Calculated properties

Si0.5Ge0.5(100)-(2×1), with one Cl on each dimer atom versus amorphous SiO2 with 4.1 OH per nm², initial uptake of AsH3 with no inhibitor, precursor at 10 Pa
functional: transition-state theory on optB88-vdW//r2SCAN+rVV10 (no better than guessing on published processes)
remark: r2SCAN+rVV10 missed its lab check on sticking probabilities; first steps on ideal surfaces, not a film's selectivity; one patch of a glass that a learned potential made; the limits are for a further step that takes 1 s or no time; the slab has a lower form; this approach missed its lab check on selectivity
lower bound on log10 S at 400 °C (S being the uptake rate on Cl-terminated SiGe divided by that on SiO₂): 6.5
lower bound on log10 S at 500 °C (S being the uptake rate on Cl-terminated SiGe divided by that on SiO₂): 5.6
lower bound on log10 S at 600 °C (S being the uptake rate on Cl-terminated SiGe divided by that on SiO₂): 4.9
upper bound on log10 of the uptake rate ratio of Cl-terminated SiGe to SiO₂ at 400 °C: 8.4
upper bound on log10 of the uptake rate ratio of Cl-terminated SiGe to SiO₂ at 500 °C: 7.3
upper bound on log10 of the uptake rate ratio of Cl-terminated SiGe to SiO₂ at 600 °C: 6.4